Simulation summary

MgTiIrGa (F-43m, #216), (110)-oriented surface, 6.6 Å film by r2SCAN+D3(BJ)+SOC => computed band gap 0.0 eV
ordered Ta1.5Nb1.5GaN (Cm, #8) by PBEsol => computed band gap 0.0 eV
Sc2N (P63mc) by r2SCAN+D3(BJ) => computed band gap 0.0 eV
Bi2IBr5 (P1) by HSE06+D3(BJ) => computed band gap 3.4 eV
InCrO3 (R-3) by PBEsol+DMFT => computed band gap 2.8 eV
Ru3RhAl4 (I4/mmm, #139), (100)-oriented surface, 8.4 Å film by HISS => computed band gap 0.0 eV
ordered MgSn0.5Ge0.5O3 (C2/m, #12) by PBEsol+D3(BJ) => computed band gap 2.5 eV
CsBeF3 (P212121, #19), (001)-oriented surface, 12.9 Å film by r2SCAN => computed band gap 7.3 eV